First-principles data

We ran AM05 on BAlSb2 (Cm) and found that its computed E_g is 0.00 eV. When C12H10Cl2ZnN2O4 (P-1) is calculated with rVV10, the minimum optical phonon frequency ω_min at the Γ point (imaginary modes negative) is 27.32 cm-1. We ran rev-vdW-DF2 on ZnB2C8N8 (P-3m1) and found that its VRH shear modulus G is 7.81 GPa, its Young's modulus (Voigt–Reuss–Hill average) is 20.83 GPa, its single-crystal elastic constant C11 is 41.61 GPa, its single-crystal elastic constant C12 is 23.33 GPa and its single-crystal elastic constant C13 is 8.89 GPa. We ran r2SCAN+D3(BJ) on YOI (R-3m) (-2.4% biaxial strain in the (0001) plane) and found that its cell volume per atom is 22.6 Å³ per atom. We ran PET-OMat-S+D3(BJ) (machine-learned potential) on C2As2F12N2Te4 (P2_1/c) and found that its cell volume per atom is 18.4 Å³ per atom. We ran GLLB-SC on NaLi2Rh3S6 (R-3) (under uniaxial strain of +0.8% in the [0001] direction) and found that its direction-averaged hole mass m_h (harmonic mean) is 1.455 m_e. We ran DFT (PBEsol) on PtCu5Al4 (P3m1) (-1.2% biaxial strain parallel to (0001)) and found that its computed E_g is 0.00 eV. When Rb2GeSe2O8 (R-3m) is calculated with revTPSS, the average electron effective mass is 0.54 m_e. When ScTi2AsO6 (R3) is calculated with DFT (PBEsol), the E_f is -2.59 eV/atom. When LaY3As4 (Cmmm) is calculated with hybrid DFT (HSE06) (remark: doubtful: it includes the strain energy of another functional's geometry), the E_f is -1.81 eV/atom. When Pt5Ga3 (Pbam) is calculated with r2SCAN+SOC, the density of states within about 0.4 eV of the Fermi energy is 0.287 states/eV per atom. When MgSc2GeO6 (R3) is calculated with DFT (r2SCAN), the compression modulus is 173 GPa.